DFT results

1. O vacancy with added 2 H near the interface of orthorhombic Hf0.5Zr0.5O2(100) on amorphous SiO2, 0.7 Å from interface 1, on the orthorhombic Hf0.5Zr0.5O2 side: r2SCAN (remark: one site in one model; not checked against measurements) binding energy (positive if bound) relative to 2 separate atoms of interstitial H 6.2 Å into the orthorhombic Hf0.5Zr0.5O2 (Fermi level at mid-gap of orthorhombic Hf0.5Zr0.5O2) 1.23 eV, binding energy (positive if bound) relative to 2 separate atoms of interstitial H 6.2 Å into the orthorhombic Hf0.5Zr0.5O2 (Fermi level at the CBM of orthorhombic Hf0.5Zr0.5O2) 0.81 eV